DFT results

Task: estimate the DFT (r2SCAN) result for Ni8RuS8 (Fm-3m).
Answer: plasma frequency 2.52 eV, rms Fermi velocity 2.14 ×10⁵ m/s, resistivity times mean free path 18.4 ×10⁻¹⁶ Ω m² and spin polarisation of current 0.0 %

Q: What does DFT (r2SCAN) give for Ti<sub>2</sub>TeS<sub>2</sub> (P2<sub>1</sub>/m, no. 11)?
A: The electrons per atom (filled shells, Ti 3d) is 2.8, the band centre from the Fermi level (filled shells, Ti 3d) is -2.73 eV, the electrons per atom (filled shells, Te 5s) is 1.8, the band centre from the Fermi level (filled shells, Te 5s) is -11.34 eV, the electrons per atom (filled shells, Te 5p) is 4.4 and the band centre from the Fermi level (filled shells, Te 5p) is -2.89 eV.

Task: estimate the DFT (r2SCAN) result for ErYO<sub>2</sub>(CN<sub>2</sub>) (P3m1, no. 156).
Answer: distance to the next valence band 0.00 eV

Task: estimate the r2SCAN+rVV10 result for alpha-platinum(IV) oxide (P6<sub>3</sub>mc, no. 186).
Answer: electron mass (in the ab plane) 0.88 m_e and electron mass (along c) 1.3 m_e

Task: estimate the r2SCAN+U result for RbLuFeO<sub>3</sub> (Cmcm, no. 63).
Answer: mean Bader basin volume (Rb) 26.2 Å³, mean Bader basin volume (Lu) 12.2 Å³, mean Bader basin volume (Fe) 10.9 Å³ and mean Bader basin volume (O) 17.0 Å³

Task: estimate the DFT (r2SCAN) result for CeMgPa<sub>2</sub>O<sub>8</sub> (I-4m2, no. 119).
Answer: mean Bader basin volume (Ce) 14.6 Å³, mean Bader basin volume (Mg) 5.3 Å³, mean Bader basin volume (Pa) 14.8 Å³ and mean Bader basin volume (O) 12.7 Å³

Q: What does hybrid DFT (HSE06) give for NiCr<sub>2</sub>S<sub>4</sub> (C2/m, no. 12)?
A: The calculated least direct gap is 1.64 eV.

Q: What does DFT (r2SCAN) give for Ti<sub>3</sub>Mn<sub>2</sub>Co (P4/mmm, no. 123)?
A: The Curie Weiss temperature is 692 K.

Task: estimate the DFT (r2SCAN) result for rubidium tetracyanoplatinate(II) (Imma, no. 74).
Answer: gap slope with pressure -369 meV/GPa, calculated gap slope with log volume 5.85 eV, calculated least direct gap slope with log volume 5.86 eV and hydrostatic bulk modulus 15.8 GPa

Task: estimate the DFT (r2SCAN) result for PdPt<sub>3</sub>Ga<sub>4</sub> (R3, no. 146).
Answer: volume 14.8 Å³/atom

Q: What does r2SCAN+rVV10 give for Rb3P2Cl9 (P-3m1)?
A: The calculated band gap is 1.97 eV.

Task: estimate the DFT (r2SCAN) result for Zr5Bi3P (P63/mcm).
Answer: reflectance (450 nm) 49 %, reflectance (550 nm) 53 %, reflectance (633 nm) 55 % and reflectance (650 nm) 55 %

Task: estimate the r2SCAN+rVV10 result for PaSnS<sub>4</sub> (C2/m, no. 12).
Answer: states at Fermi level with spin-orbit coupling 0.47 per eV per atom

Task: estimate the DFT (r2SCAN) result for CuAuSi<sub>2</sub> (P2/m, no. 10).
Answer: bulk modulus 99 GPa

Q: What does r2SCAN+rVV10 give for Fr2Rb5O2Br3 (I4/mmm)?
A: The energy above hull is 10 meV/atom, the density is 4.45 g/cm³ and the formation energy with spin-orbit coupling is -1.566 eV/atom.

Task: estimate the r2SCAN+rVV10 result for C10H16Ag2Br4N4 (P21/c).
Answer: hole mass (along c) 0.59 m_e and hole mass (along b) 5.0 m_e